Within r2SCAN, Zr$_{3}$NiPt$_{2}$ZnIn$_{2}$ (No. 38) is found to have a Zn 3d electron count per atom (filled states) of 9.9, a barycentre of the filled part of the Zn 3d band referenced to the Fermi energy of -7.20 eV, an In 5s electron count per atom (filled states) of 1.2, a barycentre of the filled part of the In 5s band referenced to the Fermi energy of -6.25 eV, an In 5p electron count per atom (filled states) of 2.5 and a barycentre of the filled part of the In 5p band referenced to the Fermi energy of -3.01 eV.
Li2AcPO (Cmcm) was studied in r2SCAN, where its Ac 6d electron count per atom (filled states) equals 1.6, its band center ε_6d − E$_{VBM}$ of occupied Ac states equals -3.43 eV, its Ac 5f electron count per atom (filled states) equals 0.5, its band center ε_5f − E$_{VBM}$ of occupied Ac states equals -2.95 eV, its P 3p electron count per atom (filled states) equals 4.3 and its band center ε_3p − E$_{VBM}$ of occupied P states equals -1.72 eV.
Within r2SCAN, LaPt$_{2}$SbAs (No. 129) is found to have a La 5d electron count per atom (filled states) of 2.1, a barycentre of the filled part of the La 5d band referenced to the Fermi energy of -2.95 eV, a La 4f electron count per atom (filled states) of 0.2, a barycentre of the filled part of the La 4f band referenced to the Fermi energy of -1.98 eV, a Pt 5d electron count per atom (filled states) of 9.0 and a barycentre of the filled part of the Pt 5d band referenced to the Fermi energy of -3.86 eV.
Within r2SCAN, YRh2B2 (I4/mmm) is found to have an Y 4d electron count per atom (filled states) of 1.9, a barycentre of the filled part of the Y 4d band referenced to the Fermi energy of -3.16 eV, a Rh 4d electron count per atom (filled states) of 8.1, a barycentre of the filled part of the Rh 4d band referenced to the Fermi energy of -3.75 eV, a B 2p electron count per atom (filled states) of 2.4 and a barycentre of the filled part of the B 2p band referenced to the Fermi energy of -3.80 eV.
Cu$_{3}$PS$_{4}$ (No. 121) was studied in r2SCAN, where its Cu 3d electron count per atom (filled states) equals 9.7, its band center ε_3d − E$_{VBM}$ of occupied Cu states equals -2.12 eV, its P 3p electron count per atom (filled states) equals 2.8, its S 3p electron count per atom (filled states) equals 4.7 and its band center ε_3p − E$_{VBM}$ of occupied S states equals -4.54 eV.
Within r2SCAN, Au$_{8}$GaAl$_{2}$ (No. 12) is found to have an Au 5d electron count per atom (filled states) of 9.7, a barycentre of the filled part of the Au 5d band referenced to the Fermi energy of -5.00 eV, a Ga 4s electron count per atom (filled states) of 1.4, a barycentre of the filled part of the Ga 4s band referenced to the Fermi energy of -6.69 eV, a Ga 4p electron count per atom (filled states) of 2.4 and a barycentre of the filled part of the Ga 4p band referenced to the Fermi energy of -4.21 eV.
Ba$_{3}$WO$_{6}$ (No. 2) was studied in r2SCAN, where its Ba 5p electron count per atom (filled states) equals 5.9, its band center ε_5p − E$_{VBM}$ of occupied Ba states equals -10.76 eV, its W 5d electron count per atom (filled states) equals 3.1, its band center ε_5d − E$_{VBM}$ of occupied W states equals -3.72 eV, its O 2p electron count per atom (filled states) equals 5.2 and its band center ε_2p − E$_{VBM}$ of occupied O states equals -1.74 eV.
Within r2SCAN, ScPdGa (No. 62) is found to have a Sc 3d electron count per atom (filled states) of 1.7, a barycentre of the filled part of the Sc 3d band referenced to the Fermi energy of -2.09 eV, a Pd 4d electron count per atom (filled states) of 9.2, a barycentre of the filled part of the Pd 4d band referenced to the Fermi energy of -3.68 eV, a Ga 4s electron count per atom (filled states) of 1.2 and a barycentre of the filled part of the Ga 4s band referenced to the Fermi energy of -6.70 eV.